First-principles data

Ag2Cu2TiTe4 (I-42m, tetragonal); DFT-HSE06; calculated Eg: 1.64 eV
Ba4Bi3SbO10 (P1, triclinic); DFT-HSE06; calculated Eg: 3.09 eV
Ba3Fe2PbO9 (P-3m1, trigonal); PBEsol+SOC (remark: not the ground state); calculated Eg: 0.00 eV
Mg2C (Fm-3m, cubic), +3% biaxial strain parallel to (001), zero out-of-plane strain; DD-r²SCANH; calculated Eg: 1.50 eV